{"formula": "an extra Cl atom in amorphous Mo2C", "case": "in one cell, at the highest saddle of the easiest endless path, with nearby atoms Mo 2.22, Mo 2.29, Mo 2.29, Mo 2.48, Mo 2.62 Å away", "xc": "r²SCAN", "remark": "a learned potential made the glass", "imaginary frequency of Cl with host atoms frozen, lowest of three modes [1/cm]": 154, "Cl vibrational frequency (host atoms fixed, middle of three modes) [1/cm]": 307, "vibrational frequency ν_max of Cl (highest of 3 modes, fixed host) [1/cm]": 484}